When bis(ethylbenzene)molybdenum adsorbed on a full inhibitor layer of 3-hexyne (bound by hexyne → C6H9* + ½ H2; 2.8 per nm²) on bare TiN(100) (1.78 nm² cell) is calculated with r2SCAN+rVV10 (remark: not checked against measurements; a structure isn't fully relaxed; its electronic state is in doubt), the molecular adsorption energy, E(surface + molecule) − E(surface) − E(molecule) is -0.79 eV.
We ran r2SCAN+rVV10 on (dimethylamino)trimethylsilane adsorbed on a-Al₂O₃ slab with 7.2 surface OH per nm² (1.11 nm² cell) (remark: not checked against measurements; one patch of a glass that a learned potential made; the slab has a lower form) and found that its molecular adsorption energy, E(surface + molecule) − E(surface) − E(molecule) is -1.18 eV.
We ran rev-vdW-DF2//r2SCAN+rVV10 on (cyclopentadienyl)tris(dimethylamido)hafnium adsorbed on a full inhibitor layer of 1,3-dimethylimidazol-2-ylidene (bound by IMe → C5H7N2* + ½ H2; 3.8 per nm²) on pristine Ru(0001) (1.57 nm² cell) (remark: not checked against measurements) and found that its molecular adsorption energy, E(surface + molecule) − E(surface) − E(molecule) is -0.60 eV.
When trimethylgallium adsorbed on pristine Mo(110) (1.12 nm² cell) is calculated with rev-vdW-DF2//r2SCAN+rVV10 (remark: this method missed its lab check on desorption; a lower, reacted state exists), the molecular adsorption energy, E(surface + molecule) − E(surface) − E(molecule) is -1.65 eV.